Calculated properties

Crystal & Symmetry & Case & Method & Remark & Result \\
\hline
Ga3AlO6 & R-3 & holes & HSE06 + spin-orbit coupling & - & S at carrier concentration 1e+18 cm⁻³ and T = 900 K 863 μV K⁻¹; S at carrier concentration 1e+19 cm⁻³ and T = 900 K 665 μV K⁻¹; S at carrier concentration 1e+20 cm⁻³ and T = 900 K 466 μV K⁻¹; S at carrier concentration 1e+21 cm⁻³ and T = 900 K 271 μV K⁻¹ \\
Lu₄Sr₃O₉ & R32 & p-type conduction & r2SCAN + spin-orbit coupling & The holes are so heavy that they may hop rather than move in bands, which the calculation assumes & S at carrier concentration 1e+18 cm⁻³ and T = 900 K 849 μV K⁻¹; S at carrier concentration 1e+19 cm⁻³ and T = 900 K 651 μV K⁻¹; S at carrier concentration 1e+20 cm⁻³ and T = 900 K 453 μV K⁻¹; S at carrier concentration 1e+21 cm⁻³ and T = 900 K 257 μV K⁻¹ \\
Al₄ThC₄ & I4/m & negative charge carriers (e⁻) & r2SCAN + spin-orbit coupling & The undoped crystal's own electrons and holes change the coefficient by 10 μV/K or more up to 10¹⁹ per cm³ at 300 K, up to 10²⁰ at 600 K and up to 10²⁰ at 900 K, and the second set's often at heavier doping and lower temperature too. Those values hang on the gap, and on giving electrons and holes the same relaxation time. r2SCAN usually makes a gap too narrow. HSE06 gives these bands a gap of 0.35 eV & S at carrier concentration 1e+18 cm⁻³ and T = 900 K -58 μV K⁻¹; S at carrier concentration 1e+19 cm⁻³ and T = 900 K -67 μV K⁻¹; S at carrier concentration 1e+20 cm⁻³ and T = 900 K -132 μV K⁻¹; S at carrier concentration 1e+21 cm⁻³ and T = 900 K -78 μV K⁻¹ \\
SnGaSbO₆ & P-31c & negative charge carriers (e⁻) & r2SCAN + spin-orbit coupling & - & S at carrier concentration 1e+18 cm⁻³ and T = 900 K -443 μV K⁻¹; S at carrier concentration 1e+19 cm⁻³ and T = 900 K -250 μV K⁻¹; S at carrier concentration 1e+20 cm⁻³ and T = 900 K -93 μV K⁻¹ \\
SrV₂O₆ (strontium metavanadate) & P-31m & negative charge carriers (e⁻) & r2SCAN + spin-orbit coupling & - & S at carrier concentration 1e+18 cm⁻³ and T = 900 K -794 μV K⁻¹; S at carrier concentration 1e+19 cm⁻³ and T = 900 K -596 μV K⁻¹; S at carrier concentration 1e+20 cm⁻³ and T = 900 K -398 μV K⁻¹; S at carrier concentration 1e+21 cm⁻³ and T = 900 K -199 μV K⁻¹ \\
BaTe₂ (barium ditelluride) & Pnma & negative charge carriers (e⁻) & r2SCAN + spin-orbit coupling & The undoped crystal's own electrons and holes change the coefficient by 10 μV/K or more up to 10¹⁸ per cm³ at 600 K and up to 10¹⁹ at 900 K, and the second set's often at heavier doping and lower temperature too. Those values hang on the gap, and on giving electrons and holes the same relaxation time. r2SCAN usually makes a gap too narrow. HSE06 gives these bands a gap of 0.76 eV & S at carrier concentration 1e+18 cm⁻³ and T = 900 K -147 μV K⁻¹; S at carrier concentration 1e+19 cm⁻³ and T = 900 K -289 μV K⁻¹; S at carrier concentration 1e+20 cm⁻³ and T = 900 K -247 μV K⁻¹; S at carrier concentration 1e+21 cm⁻³ and T = 900 K -80 μV K⁻¹ \\
TaScLa₂O₇ & Imma & p-type conduction & HSE06 + spin-orbit coupling & - & S at carrier concentration 1e+18 cm⁻³ and T = 900 K 774 μV K⁻¹; S at carrier concentration 1e+19 cm⁻³ and T = 900 K 576 μV K⁻¹; S at carrier concentration 1e+20 cm⁻³ and T = 900 K 378 μV K⁻¹; S at carrier concentration 1e+21 cm⁻³ and T = 900 K 186 μV K⁻¹ \\
ordered GeSe₀.₅S₀.₅ & P2₁/m & p-type conduction & HSE06 + spin-orbit coupling & - & S at carrier concentration 1e+18 cm⁻³ and T = 900 K 707 μV K⁻¹; S at carrier concentration 1e+19 cm⁻³ and T = 900 K 510 μV K⁻¹; S at carrier concentration 1e+20 cm⁻³ and T = 900 K 314 μV K⁻¹; S at carrier concentration 1e+21 cm⁻³ and T = 900 K 132 μV K⁻¹ \\
β-tellurium dioxide & Pbca & p-type conduction & r2SCAN + spin-orbit coupling & - & S at carrier concentration 1e+18 cm⁻³ and T = 900 K 659 μV K⁻¹; S at carrier concentration 1e+19 cm⁻³ and T = 900 K 461 μV K⁻¹; S at carrier concentration 1e+20 cm⁻³ and T = 900 K 267 μV K⁻¹; S at carrier concentration 1e+21 cm⁻³ and T = 900 K 99 μV K⁻¹ \\
GaSO₄F & C2/c & p-type conduction & r2SCAN + spin-orbit coupling & - & S at carrier concentration 1e+18 cm⁻³ and T = 900 K 807 μV K⁻¹; S at carrier concentration 1e+19 cm⁻³ and T = 900 K 609 μV K⁻¹; S at carrier concentration 1e+20 cm⁻³ and T = 900 K 411 μV K⁻¹; S at carrier concentration 1e+21 cm⁻³ and T = 900 K 222 μV K⁻¹ \\
SrCa3Ti4O12 & Pm & holes & r2SCAN + spin-orbit coupling & - & S at carrier concentration 1e+18 cm⁻³ and T = 900 K 880 μV K⁻¹; S at carrier concentration 1e+19 cm⁻³ and T = 900 K 682 μV K⁻¹; S at carrier concentration 1e+20 cm⁻³ and T = 900 K 483 μV K⁻¹; S at carrier concentration 1e+21 cm⁻³ and T = 900 K 287 μV K⁻¹ \\
ReNCl₄ (rhenium nitride tetrachloride) & I4 & p-type conduction & HSE06 + spin-orbit coupling & - & S at carrier concentration 1e+18 cm⁻³ and T = 900 K 862 μV K⁻¹; S at carrier concentration 1e+19 cm⁻³ and T = 900 K 664 μV K⁻¹; S at carrier concentration 1e+20 cm⁻³ and T = 900 K 466 μV K⁻¹; S at carrier concentration 1e+21 cm⁻³ and T = 900 K 269 μV K⁻¹ \\
MgSn(BO3)2 & R-3 & holes & HSE06 + spin-orbit coupling & - & S at carrier concentration 1e+18 cm⁻³ and T = 900 K 899 μV K⁻¹; S at carrier concentration 1e+19 cm⁻³ and T = 900 K 701 μV K⁻¹; S at carrier concentration 1e+20 cm⁻³ and T = 900 K 502 μV K⁻¹; S at carrier concentration 1e+21 cm⁻³ and T = 900 K 303 μV K⁻¹ \\
K₂PtI₆O₁₈ & R-3 & negative charge carriers (e⁻) & r2SCAN + spin-orbit coupling & The electrons are so heavy that they may hop rather than move in bands, which the calculation assumes & S at carrier concentration 1e+18 cm⁻³ and T = 900 K -829 μV K⁻¹; S at carrier concentration 1e+19 cm⁻³ and T = 900 K -631 μV K⁻¹; S at carrier concentration 1e+20 cm⁻³ and T = 900 K -433 μV K⁻¹; S at carrier concentration 1e+21 cm⁻³ and T = 900 K -235 μV K⁻¹ \\
AgCuAl2O4 & P-6m2 & electrons & r2SCAN + spin-orbit coupling & The undoped crystal's own electrons and holes change the coefficient by 10 μV/K or more up to 10¹⁸ per cm³ at 900 K, and the second set's often at heavier doping and lower temperature too. Those values hang on the gap, and on giving electrons and holes the same relaxation time. r2SCAN usually makes a gap too narrow. HSE06 gives these bands a gap of 2.34 eV & S at carrier concentration 1e+18 cm⁻³ and T = 900 K -597 μV K⁻¹; S at carrier concentration 1e+19 cm⁻³ and T = 900 K -433 μV K⁻¹; S at carrier concentration 1e+20 cm⁻³ and T = 900 K -240 μV K⁻¹; S at carrier concentration 1e+21 cm⁻³ and T = 900 K -73 μV K⁻¹ \\
Sr₂BaAsN & P4/mmm & p-type conduction & HSE06 + spin-orbit coupling & - & S at carrier concentration 1e+18 cm⁻³ and T = 900 K -8 μV K⁻¹; S at carrier concentration 1e+19 cm⁻³ and T = 900 K 362 μV K⁻¹; S at carrier concentration 1e+20 cm⁻³ and T = 900 K 242 μV K⁻¹; S at carrier concentration 1e+21 cm⁻³ and T = 900 K 114 μV K⁻¹ \\